Computed values

Cu₂BiSb [#187], ε_biax = -3% in the (0001) plane, all other strains zero; DFT (PBE) (remark: doubtful); energy relative to the unstrained cell 26.84 meV/atom; mean in-plane stress, positive in tension -6.378 GPa
La₂NiZnSb₄ [#115], biaxial ε∥ = -0.8%, (110) plane; DFT (PBEsol); density of states within about 0.2 eV of the Fermi level 0.329 states/eV per atom; energy relative to the unstrained cell 1.320 meV/atom; mean in-plane stress, positive in tension -1.064 GPa
Si₃Ge₂C₃ [#35], biaxial ε∥ = -0.75%, (001) plane; PET-MAD-S 1.6 (machine-learned potential); volume 13.2 Å³ per atom
MgCdSiGeO₆ [#146], biaxial ε∥ = +1.5%, (0001) plane; DFT (PBE); energy relative to the unstrained cell 5.913 meV/atom; mean in-plane stress, positive in tension 6.274 GPa
Ta₂W₃ [#69]; PET-OMat-S (machine-learned potential); volume 16.9 Å³ per atom
InAl₂AsSb₂ [#8]; DFT (r2SCAN); volume 28.8 Å³ per atom
Sr₂SnZrO₆ [#123]; HSE06@PBE; calculated band gap 4.37 eV
PtNiGeSi [#31], biaxial ε∥ = +2.4%, (100) plane; DFT (PBE) (remark: doubtful: the k-mesh, or the interpolation on it, may be too coarse); density of states within about 0.2 eV of the Fermi level 0.324 states/eV per atom
TiSnF8, sheet, +1% biaxial strain in its plane; DFT (PBE); electron affinity 6.70 eV
SrLi₂Si₂ [#139]; PBE+D3(BJ); density of states within about 0.2 eV of the Fermi level 0.376 states/eV per atom
ordered Zr₀.₅Ti₀.₅H [#47], biaxial ε∥ = -1%, (010) plane; DFT (PBE); density of states within about 0.2 eV of the Fermi level 0.600 states/eV per atom; mean Fermi velocity 2.806 10⁵ m/s; energy relative to the unstrained cell 1.653 meV/atom; mean in-plane stress, positive in tension -2.145 GPa
GaS [#187]; PBE+D3(BJ); lowest optical phonon at the zone centre (negative if imaginary) 26.00 cm⁻¹; mean electronic relative permittivity 6.588; long-wavelength refractive index (mean over directions) 2.567 [experiment: GaS (P63/mmc): refractive index = 2.715 (at 633 nm); GaS (hexagonal, P63/mmc): electronic permittivity = 5.3 (along c)]